Computed values

Task: estimate the r2SCAN shifted to the HSE06 gap result for SrCaC2O6 (Pmc21, No. 26).
Answer: refractive index at 589 nm (along a) 1.70, refractive index at 589 nm (along b) 1.69 and refractive index at 589 nm (along c) 1.57

Q: What does r2SCAN meta-GGA give for CoPd2Pt (P4/mmm)?
A: The colour CIELAB (L*) is 87, the colour CIELAB (a*) is 1, the colour CIELAB (b*) is 4 and the colour CIELAB (C*) is 4.